Simulation summary

Compound, Symmetry, Case, Functional, Result
monoclinic Li3Ni7TiO11, "Cm, #8", -, "r2SCAN, harmonic", "r2SCAN wavenumber of the highest optical mode at Γ excluding the non-analytical term 627 cm-1; largest imaginary phonon frequency (r2SCAN, given as negative, 0 if none) -364 cm-1; lowest zone-center optical phonon frequency from r2SCAN (imaginary modes shown as negative) 69 cm-1; upper limit of the r2SCAN phonon spectrum 679 cm-1; r2SCAN frequency of the softest cell-doubling mode (imaginary shown as negative) -364 cm-1"
monoclinic ordered Cs0.5Li0.5GaSCl2, "C2/c, #15", (010) face, r2SCAN meta-GGA, ionisation energy 6.0 eV
Cr2O4F, P4/n, "gap: HSE06, wavelength: 193, thickness: 500", "an independent-particle absorption spectrum (r2SCAN, shifted to HSE06's gap)", calculated blueshift of the optical absorption onset from the electronic band gap 0.03 eV; real refractive index (193 nm) 1.92; Δn(193 nm) 0.179
orthorhombic Li2GeSe3, "Imm2, #44", -, HSE06 hybrid DFT, calculated band gap 1.5 eV